Si, ruthenium in an interstitial position, charge 0, spin 1, about Td symmetry, nucleus: Ru with 10 Si at 2.43 to 2.74 Å, part of the defect and with the most spin / r2SCAN on HSE06 geometries (remark: transition-metal guests' couplings missed their lab check; the orbital term is left out, and may be large) / ¹⁰¹Ru isotropic hyperfine constant 58.8 MHz / axial component b of the ¹⁰¹Ru hyperfine tensor (A∥ = A_iso + 2b) 0.00 MHz
dissociation of adsorbed WO(OH)Cl2 into adsorbed WOCl2 and OH on the Si-terminated (112) surface of tetragonal WSi2 / rev-vdW-DF2 (remark: this method puts whole depositions too far uphill; the surface itself rearranges) / ΔE_r (each adsorbed species calculated separately) -0.62 eV
V_O filled by two H in amorphous InGaZnO4, per-site values, averaged / DD-PBE0 (remark: a learned potential made the glass; not checked against measurements) / ΔE_r per H, empty vacancy (charge 0) + H2(g) → filled vacancy (charge 0), Fermi level at the conduction-band minimum, negative = exothermic 0.16 eV / ΔE_r per H, empty vacancy (charge +2) + H2(g) → filled vacancy (charge 0), Fermi level at the conduction-band minimum, negative = exothermic -0.35 eV
ZnSe, tungsten in an interstitial position / hybrid DFT (HSE06) (remark: a lower state may be missing; this method missed its lab check on levels) / PL FWHM (300 K, hole capture, initial charge +1) 0.30 eV
Si2Cl6 adsorbed on bare bixbyite In2O3(111), coverage 0.56 per nm², intact / r2SCAN+rVV10 (remark: at best metastable, as a reacted form is lower in r2SCAN+rVV10) / shortest bond length between an Cl atom of the adsorbate and an In atom of the surface 2.97 Å / maximum adsorption-induced Si–Si bond length change 0.035 Å / largest Si-Cl bond length change upon adsorption 0.034 Å
amorphous AlN network, reaction Al-N + H2 → Al-H + H-N of one molecule with one Al-N bond, for a single typical 1.97 Å bond, target Al 4-fold coordinated by N, leaving N 4-fold by Al at 89°, 107° and 112° to the bond / r2SCAN+rVV10 (remark: a learned potential made the glass; other bonds change too) / ΔE_ZPE for the reaction (starting from the free gas and the empty glass) 0.28 eV
the reaction Co(cyclo[CCHCHCHCH])(Cp)* → Co(Cp)* + cyclo[CCHCHCHCH]* on Al/Co-terminated CoAl(110) / rev-vdW-DF2 (remark: this method missed its lab check; the program warned about an electronic state) / activation barrier relative to the adsorbed reactant 0.90 eV
M-phase (P21/c) Hf0.5Zr0.5O2 (010) film with 6 layers of metal ions and vacuum on both sides, Hf/Zr alternating plane by plane, lateral cell relaxed, areas of the unrelaxed cut, unpassivated / r2SCAN+rVV10 (remark: the same calculation in HSE06 missed its lab check; the k-mesh can miss a band edge) / ionisation energy I from bulk E_v at the face with higher E_vac 8.15 eV / depth of the bulk valence band maximum below the lower of the two surface vacuum levels 8.13 eV
Ru(0001), with a quarter layer of O in hcp hollows (2×2), surface Ru atom (bonded to 9 Ru, and to N of the adsorbate; 1.1 Å below the adsorbate-free surface's top heavy atom; one of 2 alike) beside intact adsorbed Zr(NMe2)4, coverage 0.99 per nm² / r2SCAN+rVV10 / shortest Ru–Ru bond 2.65 Å / longest Ru–Ru bond 2.76 Å / length of the Ru-N bond to the adsorbed species 2.24 Å
reaction of H2O with GeH(OH)(SiH3)2 in water to give GeH(OH)2(SiH3) and SiH4, 1 M undissociated species in pure water, implicit solvent only / ωB97M-V/C-PCM//B3LYP-D4 (remark: checked against only a few measurements) / Δ_rG(25 °C) -34.2 kJ/mol
the reaction HI* + Br* → HBr* + I* on Mo(110) precovered with 6.2 I per nm², 1.12 nm² cell / harmonic transition-state theory on r2SCAN+rVV10//rev-vdW-DF2 (remark: the same calculation in rev-vdW-DF2 missed its lab check on clean surfaces' barriers; only an estimate, as no saddle converged) / log₁₀(k_1/s⁻¹), forward step, per site with θ = 1 for each adsorbed reactant, T = 200 °C -6.0 / log₁₀(k_1/s⁻¹), forward step, per site with θ = 1 for each adsorbed reactant, T = 300 °C -2.7 / log₁₀(k_1/s⁻¹), forward step, per site with θ = 1 for each adsorbed reactant, T = 400 °C -0.5 / log10 of the reverse rate coefficient in s⁻¹ per surface site at 300 °C, for unit coverages of the reacting species -2.8
O3 on Cl/Rh(111) at an Cl precoverage of 4.0 atoms/nm², periodic surface cell of 1.01 square nanometres / optB88-vdW//rev-vdW-DF2 (remark: the same calculation in rev-vdW-DF2 missed its lab check on clean surfaces; an adsorbed state may be short-lived; it may split as it lands) / E_ad (negative = bound) -2.58 eV
non-crystalline HfO2 with 6.7 surface OH groups per square nanometer, bis(ethylcyclopentadienyl)ruthenium adsorbed on a full inhibitor layer of aniline (bound by aniline + OH* → C6H6N* + H2O; 4.2 per nm²), 1.19 nm² periodic slab model / HSE06-D3(BJ)//r2SCAN+rVV10 (remark: not checked against measurements; one patch of a glass that a learned potential made) / molecular adsorption energy, E(surface + molecule) − E(surface) − E(molecule) -0.84 eV
Br⁻ + SiBr3⁺ ion-pair channel of gas-phase SiBr4 under electron impact / CCSD(T)//ωB97X-D3(BJ) (remark: not checked against measurements) / thermochemical reaction threshold ΔE(0 K) 8.06 eV
Sn on Cu's site in amorphous Cu50Ta50, mean over sites / PBEsol on r2SCAN geometries (remark: the same calculation in r2SCAN missed its lab check; a learned potential made the glass; only 1 site gave a value; sites were chosen for an easy hop of the host's atom) / activation energy of the vacancy hop relative to that of Cu itself (difference in barriers minus vacancy binding) -0.16 eV
orthorhombic NiYGe2 in No. 63, r²SCAN geometry, a < c < b setting / DFT-PBEsol / ρ₀λ product along a (constant mean free path approximation) 12.7 ×10⁻¹⁶ Ω m² / ρ₀λ product along b (constant mean free path approximation) 22.2 ×10⁻¹⁶ Ω m² / ρλ along the c axis at constant λ 12.9 ×10⁻¹⁶ Ω m² / product of bulk resistivity and electron mean free path ρ_0λ (constant λ, conductivity averaged over directions) 14.9 ×10⁻¹⁶ Ω m²
the gas-phase reaction HfF4 + H2O → HfF3(OH) + HF / ωB97M-V//PBE0-D3(BJ) (remark: not checked against measurements) / molar enthalpy of reaction, Δ_rH_m, at 298 K 39.1 kJ/mol / ΔG (298 K, 1 bar) 34 kJ/mol / ΔG (500 K, 1 bar) 31 kJ/mol / ΔG (700 K, 1 bar) 26 kJ/mol
a-InGaZnO (In:Ga:Zn = 1:1:2), Ga atom (bonded to 4 O; 2.59 Å from the defect) at an O vacancy holding two H (charge +2; as one H on metal and a hydroxyl; the missing O was bonded to 1 In, 1 Ga and 2 Zn; nearest metals In at 2.0 Å, Zn at 2.2 Å, Zn at 2.4 Å, Ga at 2.6 Å and Zn at 3.5 Å) / DFT (r2SCAN) (remark: not checked against measurements; a learned potential made the glass; includes a lasting rearrangement of the glass; without the cell's charged background, about 0.2 eV higher per unit of positive charge; with the core hole its sign may differ) / initial-state contribution to the Ga 1s binding energy shift from the average over Ga atoms in the defect-free film 0.17 eV / Ga 1s BE shift (initial state only, same atom, defective minus pristine) -0.20 eV
amorphous oxide of In and Ga in the atomic ratio 1:5, Ga atom (bonded to 4 O; to 5 O without the defect; 2.38 Å from the defect) at an O vacancy (charge 0; the missing O was bonded to 1 In and 3 Ga; nearest metals Ga at 1.3 Å, In at 2.2 Å, Ga at 2.4 Å, Ga at 3.0 Å and In at 3.5 Å) / LAK on r2SCAN geometries (remark: such values missed their lab check; a learned potential made the glass) / ⁷¹Ga quadrupole coupling C_Q (eQV_zz/h) 20.3 MHz
F-doped amorphous In-Zn-O (one F_O, In:Zn = 1:1), O site with d(O–Zn) = 1.97 Å and d(O–In) = 2.17, 2.17, 2.22 Å in the defect-free cell, ε_F at CBM, μ = ½E(F2) and ½E(O2) / HISS (remark: a learned potential made the glass; not checked against measurements; one site in one model) / E_f (q = +1) -1.15 eV
the gas-phase dissociation ReCl4⁻ → ReCl3 + Cl⁻ / ωB97M-V//ωB97X-D3(BJ) (remark: not checked against measurements) / reaction energy for dissociation at 0 K 3.27 eV
hydroxylated monoclinic ZrO2 (-111) surface with a bridging OH density of 4.5 nm⁻², reaction [C4H9S]* + HfCl4 → Cl* + [C4H9S]HfCl3 at a full inhibitor layer of butanethiol (bound by BuSH + OH* → C4H9S* + H2O; 3.0 per nm²), less one molecule per cell,, 1.33 nm² periodic slab model / HSE06-D3(BJ)//r2SCAN+rVV10 (remark: not checked against measurements) / reaction energy from the separated reactants to the separated products 0.62 eV
gaseous GeMe3Et, name: ethyltrimethylgermane / ωB97M-V//ωB97X-D3(BJ) (remark: not checked against measurements) / vertical ionisation energy (VIE) 9.61 eV / IP_ad 8.50 eV
amorphous oxide of Ga and Zn in the atomic ratio 1:1, O atom (neighbours Ga at 1.90 Å (which has 3 O), Zn at 1.99 Å (4 O), Zn at 2.04 Å (4 O), Zn at 2.13 Å (4 O); 3.44 Å from the defect) at an O vacancy (charge +1; the missing O was bonded to 1 Ga and 3 Zn; nearest metals Ga at 1.9 Å, Zn at 2.5 Å, Zn at 2.6 Å, Zn at 2.7 Å and Ga at 3.6 Å) / HSE06 on r2SCAN geometries (remark: not checked against measurements; a learned potential made the glass; this form is never the stable one in HSE06) / ¹⁷O isotropic hyperfine coupling constant -79.0 MHz / ¹⁷O hyperfine coupling A_xx (smallest-magnitude principal value) -65.0 MHz / principal ¹⁷O HFCC (middle in magnitude) -66.0 MHz / principal value of A(¹⁷O) with the largest magnitude -104 MHz